compound	space group	case	experimental value	functional	remark	result
AgNa2Pb	F-43m	-	-	linear response in PBEsol	-	electron-phonon coupling constant λ 0.40
Be3Li2Te4	P-4m2	-	-	r2SCAN+rVV10	-	net spin moment 0.00 μB per atom
PbSn4SiO4(PO4)2	Cc	-	-	r2SCAN+rVV10	-	E_form -2.07 eV per atom
NbS6Zr	Pm	-	-	r2SCAN+D4	-	E_form -1.18 eV per atom
KLi3Se2	C2/m	-	-	r2SCAN+rVV10	-	net spin moment 0.00 μB per atom
danburite (B2CaO8Si2)	-	-	density = 3 g/cm³ (danburite, single crystal)	PBE0	-	calculated Eg (direct) 8.41 eV; D_calc 2.98 g/cm3
MgN4Ti3	Cmmm	-	-	r2SCAN	-	spectral width of the hyperbolic region 0.00 eV; CIELAB chroma 11; CIE 1976 lightness (L*) 51; a* value 1; colour coordinate b* -10; minimum plasma energy over polarizations 4.98 eV
LiMgPd2	Fm-3m	-	-	r2SCAN	-	ρph(300 K) along the best-conducting direction (r2SCAN) 2.99 μΩ cm; ρ_max/ρ_min over crystal directions in r2SCAN 1; r2SCAN electron-phonon resistivity at 77 K in the Ziman approximation 0.51 μΩ cm; phonon-limited (1/ρ)(dρ/dT) at T = 300 K from r2SCAN 0.37 % per K; Drude relaxation time at 300 K (r2SCAN) 37.0 fs; plasma energy ħω_p (r2SCAN) 6.64 eV
BaF6LuNa	P312	-	-	r2SCAN	without LO-TO splitting	highest Γ-point phonon frequency 483 cm⁻¹
Fe2GeO6Zn	R3	-	-	r2SCAN+U	-	net spin moment 0.00 μB per atom
BaCaPb	P4/nmm	-	-	HSE06 with spin-orbit coupling	-	Eg (HSE06+SOC) 0.25 eV; signed inversion gap at the HSE06 level (positive if normal, negative if inverted) 0.27 eV
ReZr2	I4/mmm	-	-	r2SCAN	-	maximum local magnetic moment 0.27 μB; magnetization 0.00 T; absolute DOS spin polarization at EF 0.0 %; ferromagnetic stabilization energy relative to the lowest competing magnetic order -33 meV per magnetic atom
GaNY3	Pm-3m	-	-	r2SCAN	-	D_calc 5.48 g/cm3; E_hull (compound itself excluded from the hull) -15 meV atom⁻¹; cohesive energy Ec 5.12 eV per atom; N(EF) 0.37 per eV per atom
LuPt	Pm-3m	wavelength: 633, thickness: 10	-	PBEsol, for the best-conducting or the mean polarisation	above a zero of ε1 at 2.71 eV that is too damped to count	lowest plasmon excitation energy (polarization-averaged or polarized along the best-conducting direction) 11.28 eV
CdTlSb	P63/mmc	-	-	r2SCAN+rVV10	-	D_calc 8.09 g/cm3; E_hull (compound itself excluded from the hull) 61 meV atom⁻¹; cohesive energy Ec 2.20 eV per atom; N(EF) 0.025 per eV per atom
Heusler AlCu2Hf	Fm-3m	-	-	phonons alone in r2SCAN, at 300 K	-	r2SCAN electron mean free path at 300 K 9.3 nm
SnPO3F	P21/c	-	-	r2SCAN+rVV10	-	E_form -2.28 eV per atom
Ba8S16SiTi3	Pm	-	-	r2SCAN with independent particles and HSE06's gap, where absorption reaches 1 per μm	-	photon energy at which the absorption coefficient reaches 1 μm⁻¹ 3.49 eV
Cl2HLi	Pmn2_1	-	-	r2SCAN, from the elastic constants	-	polycrystalline P-wave velocity VP 4.02 km/s; shear-wave speed in the polycrystal 2.48 km/s; Debye temperature θD calculated from elastic constants 311 K
LuMg4NO4	I4/mmm	-	-	r2SCAN	-	me* 0.20 m0
Mo2OsV2	R-3m	-	-	r2SCAN	-	E_form -0.25 eV per atom
NdOPZn	R-3m	temperature: 600, doping: 20	-	a constant relaxation time in r2SCAN with spin-orbit coupling	-	Seebeck coefficient at 600 K and an electron concentration of 10²⁰ cm⁻³ in the constant relaxation time approximation -294 uV/K; constant-relaxation-time thermoelectric power for 10²⁰ holes/cm³ at 600 K 209 uV/K
Li6PbSi	P4/mmm	compare: mixture	-	PBEsol	-	V_PBEsol 16.06 Å³ per atom; PBEsol formation energy -0.282 eV per atom
RbLiTiO3	Cmcm	-	-	r2SCAN, averaged at 300 K	-	direction-averaged hole mass 2.16 m0